Calculated properties

We ran PBEsol + Boltzmann transport with a constant mean free path on Sr$_{3}$Ge$_{2}$N$_{2}$ in P2$_{1}$/m (r2SCAN structure, axes b < a < c) (remark: not checked against measurements) and found that its transverse orbital magnetoresistance ratio averaged over three axes for field times mean free path of 100 T nm is 1.4 %, its transverse orbital magnetoresistance ratio averaged over three axes for field times mean free path of 1000 T nm is 71 %, its orbital Δρ$_{∥}$/ρ$_{0}$ averaged over three axes at Bℓ = 100 T·nm is 1.1 % and its orbital Δρ$_{∥}$/ρ$_{0}$ averaged over three axes at Bℓ = 1000 T·nm is 46 %. We ran r2SCAN + SOC + Boltzmann transport with a constant mean free path on Au$_{3}$Cd in Pm-3m (r2SCAN structure) (remark: not checked against measurements) and found that its transverse orbital magnetoresistance ratio averaged over three axes for field times mean free path of 100 T nm is 2.1 %, its transverse orbital magnetoresistance ratio averaged over three axes for field times mean free path of 1000 T nm is 41 %, its orbital Δρ$_{∥}$/ρ$_{0}$ averaged over three axes at Bℓ = 100 T·nm is 1.2 % and its orbital Δρ$_{∥}$/ρ$_{0}$ averaged over three axes at Bℓ = 1000 T·nm is 17 %. When Y$_{3}$Cu$_{4}$Si$_{4}$ in Immm (r2SCAN structure, axes a < b < c) is calculated with r2SCAN + Boltzmann transport with a constant mean free path (remark: not checked against measurements), the transverse orbital magnetoresistance ratio averaged over three axes for field times mean free path of 100 T nm is 1.3 %, the transverse orbital magnetoresistance ratio averaged over three axes for field times mean free path of 1000 T nm is 36 %, the orbital Δρ$_{∥}$/ρ$_{0}$ averaged over three axes at Bℓ = 100 T·nm is 0.49 % and the orbital Δρ$_{∥}$/ρ$_{0}$ averaged over three axes at Bℓ = 1000 T·nm is 9.6 %. We ran r2SCAN + Boltzmann transport with a constant mean free path on Ti2Ni-type Hf$_{2}$Rh (r2SCAN structure) (remark: not checked against measurements) and found that its transverse orbital magnetoresistance ratio averaged over three axes for field times mean free path of 100 T nm is 2.8 %, its transverse orbital magnetoresistance ratio averaged over three axes for field times mean free path of 1000 T nm is 48 %, its orbital Δρ$_{∥}$/ρ$_{0}$ averaged over three axes at Bℓ = 100 T·nm is 0.62 % and its orbital Δρ$_{∥}$/ρ$_{0}$ averaged over three axes at Bℓ = 1000 T·nm is 7.5 %.